Task: estimate the DFT-PBEsol result for LaFCl2 (space group C2/c).
Answer: mean distance from the La site to its 2 nearest neighbours 2.282 Å